Computed values

MoS₂, PKA on the Mo sublattice, 2H polytype, coordinated by 6 S, 150-atom supercell, T = 0 K, r2SCAN+rVV10 lattice parameters, recoil direction about 3° from [1̄010] and 38° from the direction to a bonded neighbor, impact parameter 1.5 Å with the S atom 1.9 Å ahead, single trajectory at a recoil energy of 42.8 eV by r²SCAN molecular dynamics → kinetic energy of the struck atom (at 6.14 fs) 38.24 eV, kinetic energy of the struck atom (at 10.11 fs) 31.03 eV, kinetic energy of the struck atom (at 14.62 fs) 21.61 eV, kinetic energy of the struck atom (at 19.99 fs) 13.12 eV, kinetic energy of the struck atom (at 31.39 fs) 5.62 eV, kinetic energy of the struck atom (at 45.82 fs) 2.57 eV